Calculated properties

r2SCAN+SOC run on C8H18N2O9 (space group P2/c) finished: r2SCAN gap with the coupling = 5.37 eV
r2SCAN+SOC run on CsSbS2O8 (space group P212121) finished: r2SCAN gap with the coupling = 4.65 eV